Calculated properties

BeZnSi2P4 (Pc) by HSE06 => formation energy per atom -0.41 eV per atom
B2 Ca1 Ga2 O7 (R-3c) by DD-r²SCANH with spin-orbit coupling => difference between the lowest direct and fundamental band gaps (E_dir − Eg) in DD-r2SCANH 0.00 eV
Cu2 Ga1 In1 Se4 (Pmn21), (010) surface by r2SCAN => E_vac − E_VBM 4.92 eV
NaMg2Al2PTe4 (P21) by r2SCAN => bulk modulus B 40 GPa
Ca3 O13 Sr2 V3 (P-6) by HSE06 => calculated smallest valence-to-conduction band separation at the same k-point 3.79 eV, calculated band gap in the presence of spin-orbit coupling 3.77 eV
Sc3Ti2Ge3 (Cmcm), (041) surface by r2SCAN => γ_surf 1.36 J m-2
HfRh2Pt6 (P-31m) by r2SCAN => density ρ 18.64 g/cm³, energy above the lowest-energy combination of other phases 99 meV per atom, cohesive energy Ec 6.15 eV per atom, DOS at EF 1.03 per eV per atom
C6 Re1 W5 (P-62m) by r2SCAN => net spin moment 0.00 μ_B/atom
Rb2Pb2Ti2O7 (P-3m1) by G0W0@r²SCAN => calculated Eg,dir − Eg (G0W0, no excitonic effects) 0.27 eV
Ba1 O6 Pd1 Se2 (C2/c) by HSE06 => net spin moment 0.00 μ_B/atom
LuAl(BO3)2 (R-3) by r2SCAN => bulk modulus B 191 GPa
Ba1 H1 Lu1 O2 (Imma) by r²SCAN+U ΔSCF, scaled to measurement => estimated position of the lowest-energy 4f–5d absorption of trivalent cerium 1.95 eV